formula, symmetry, method, result
La-Os compound La3Os, "Pnma, #62", r2SCAN meta-GGA, volume per atom 31.4 Å^3/atom
Mg2GeSiN4, "Pmn21, #31", "strained cells' levels (r²SCAN, without spin-orbit coupling)", electron deformation potential 5.1 eV